SevenNet-0 (machine-learned potential) gives Ga5AlP2As4 in R3, No. 146 (uniaxial [1-100] strain of +3.6%) a lowest optical phonon frequency at Γ (imaginary shown as negative) of 74.20 cm^-1.
r2SCAN+rVV10 predicts that Cu2TiBr6 in R-3, No. 148 has a lowest optical phonon frequency at Γ (imaginary shown as negative) of 44.69 cm^-1.
PET-OMat-S (machine-learned potential) gives CaAgAl4Ge2 in R-3m a lowest optical phonon frequency at Γ (imaginary shown as negative) of 55.54 cm^-1.
SevenNet-0 (machine-learned potential) gives CoSc2 in I4/mcm, No. 140 a lowest optical phonon frequency at Γ (imaginary shown as negative) of -34.53 cm^-1.
DFT-r2SCAN gives Hf3Mo in Immm, No. 71 a lowest optical phonon frequency at Γ (imaginary shown as negative) of 50.25 cm^-1.
DFT (LDA) gives K2TeO4 in I-42m, No. 121 a lowest optical phonon frequency at Γ (imaginary shown as negative) of 68.28 cm^-1, an average ε_∞ of 2.197, a directionally averaged long-wavelength refractive index of 1.482 and a birefringence Δn (n_e − n_o) of -0.006.
GFN1-xTB (tight binding) predicts that WMoS3Se in P3m1, No. 156 (uniaxial [0001] strain of +3.6%) (remark: doubtful: it relaxed to a cell whose proportions differ from the given one's by over 8%) has a lowest optical phonon frequency at Γ (imaginary shown as negative) of 16.80 cm^-1.
DFT-PBEsol gives Sr4TeSe3 in P4/mmm, No. 123 a lowest optical phonon frequency at Γ (imaginary shown as negative) of 41.87 cm^-1, an average ε_∞ of 5.633, a directionally averaged long-wavelength refractive index of 2.373 and a birefringence Δn (n_e − n_o) of -0.012.
EAM (force field) gives γ-TiAl (uniaxial [001] strain of -3%) a lowest optical phonon frequency at Γ (imaginary shown as negative) of 293.7 cm^-1.
DFT-PBEsol predicts that Ca4Co in Pm-3m has a lowest optical phonon frequency at Γ (imaginary shown as negative) of 67.71 cm^-1.
DFT-HSE06 gives SnSe2O6 in P2_1/c, No. 14 (biaxial ε_∥ = +1.2%, (100) plane) a lowest optical phonon frequency at Γ (imaginary shown as negative) of 27.91 cm^-1.
DFT-PBEsol gives MgRh2 in Fd-3m, No. 227 a lowest optical phonon frequency at Γ (imaginary shown as negative) of -37.98 cm^-1.